Computed values

tetragonal SrLa2Y2Al2SiO12 (I41/acd), (101)-oriented surface / r²SCAN / E_surf 1.58 J/m²
triclinic ordered CdIn0.5Ga0.5GeN3 (P1) / r²SCAN / optical dielectric constant calculated with r2SCAN 6.31
orthorhombic CsCuThSe3 (Cmcm) / HSE06 / atomic volume 31.3 Å3/atom
Ge2MoO6 (C2/c) / r2SCAN+U / shear modulus of elasticity 50 GPa / modulus of elasticity in tension 125 GPa
trigonal Ti5V7Ge8C8 (P-3m1) / r²SCAN / atomic volume 12.4 Å3/atom
V3Mn5Si16 (Fmmm) / r²SCAN / bulk modulus 197 GPa
tetragonal WRh4Zn3 (P4/mmm), (100)-oriented surface / r²SCAN (remark: on the RhZn side of (100), next to Rh) / r2SCAN activation energy for dissociation of adsorbed H2 0.04 eV / r2SCAN final-state (FS) energy of H2 split into neighbouring adsorbates -0.73 eV / ETS for H2 dissociation in r2SCAN -0.60 eV
orthorhombic MgAl2SiN4 (Pmn21) / RPBE / adsorption energy of atomic carbon at the GGA-RPBE level 4.31 eV
monoclinic HfB4O8 (C2/c) / HSE06 / formation energy from the elements -2.71 eV atom⁻¹
orthorhombic La4PtGa3 (Pmm2) / r2SCAN+rVV10 / particle elongation (Gibbs–Wulff construction) 1.06 / degree of flatness of the equilibrium particle shape 1.26 / fractional area of the dominant set of symmetry-equivalent faces on the Wulff polyhedron 42 % / weighted surface energy γ̄ (Wulff shape) 0.98 J/m² / ΔEf (5 nm particle) -0.568 eV atom⁻¹ / equilibrium morphology sphericity 0.90
tetragonal MoSiO5 (P4/n) / r2SCAN+U+rVV10 / ρ_calc 4.07 g cm⁻³ / decomposition energy ΔEd (compound minus competing phases) 97 meV per atom
orthorhombic Cu2Si2O5 (Ccc2) / HSE06 / calculated energy gap 3.47 eV
Ti4Hg2InC3 (R3m) / r²SCAN / decomposition energy ΔEd (compound minus competing phases) 38 meV per atom / Fermi-level density of states 0.35 per eV per atom
ScW2B4 (Immm), (001) surface / r²SCAN / vacuum work function 2.67 eV
orthorhombic OsSeS (Pca21), (010)-oriented surface / r²SCAN / ionization potential 5.02 eV
triclinic Bi12AuTa3O28 (P1) / HSE06 / formation energy from the elements -1.45 eV atom⁻¹
tetragonal HgCd3Zn2Te2Se4 (P-4m2), (001)-oriented surface / r2SCAN+rVV10 (remark: may be polar) / E_surf 1.19 J/m²
rhombohedral Nb6Si2O11 (R-3m) / r²SCAN / atomic volume 13.3 Å3/atom
Li3Al2SbTe2Br2 (I-4m2), Br vacancy / a hydrogen-like model (on r2SCAN+rVV10's band mass) (remark: a hydrogen-like estimate) / EC − ED (DD-RSH-CAM) 0.09 eV / depth of the deepest anion vacancy level from the nearest band edge (DD-RSH-CAM) 0.09 eV
NaLi2As (Fm-3m) / r2SCAN+rVV10 / net spin moment 0.00 μB per atom
rhombohedral Ba16Hf15TeO48 (R3m) / r²SCAN / shear modulus of elasticity 101 GPa / modulus of elasticity in tension 252 GPa
tetragonal Sr2Sc7Hf2In3C3O2 (P4mm) / r²SCAN / net spin moment 0.00 μB per atom
Zn2InTaN4 (I-42m), (001) surface / r2SCAN+rVV10 / E_surf 1.89 J/m²
monoclinic Sc2Rh3Al9 (C2/c) / r²SCAN / bulk modulus 133 GPa